{"compound": "tetragonal lead bismuth niobium oxide Pb₂BiNbO₆", "space_group": "P4/mmm", "method": "r2SCAN", "unit-cell edge length a [Å]": 4.239, "length of lattice vector c [Å]": 8.454, "ρ [g/cm^3]": 8.879, "mean NN distance [Å]": 2.234, "minimum first-shell coordination distance d_min of Pb [Å]": 2.993, "longest Pb bond length in the first coordination shell [Å]": 3.004}
{"compound": "monoclinic scandium indium aluminum nitride ScInAlN₃", "space_group": "Cm", "system": "-1.2% biaxial strain in the (001) plane", "method": "PBEsol", "unit-cell edge length a [Å]": 17.57, "unit cell dimension b [Å]": 3.333, "length of lattice vector c [Å]": 5.351, "ρ [g/cm^3]": 4.849, "mean NN distance [Å]": 1.991, "minimum first-shell coordination distance d_min of N [Å]": 1.884}
{"compound": "NaScBi2Sb2", "space_group": "Amm2", "method": "PBE", "unit-cell edge length a [Å]": 4.326, "unit cell dimension b [Å]": 4.620, "length of lattice vector c [Å]": 16.96, "ρ [g/cm^3]": 7.147, "mean NN distance [Å]": 3.150, "minimum first-shell coordination distance d_min of Bi [Å]": 3.043}
{"compound": "hexagonal ScZn₂Te₃F", "space_group": "P-6m2", "method": "PBEsol", "unit-cell edge length a [Å]": 3.931, "length of lattice vector c [Å]": 10.79, "ρ [g/cm^3]": 6.638, "mean NN distance [Å]": 2.642}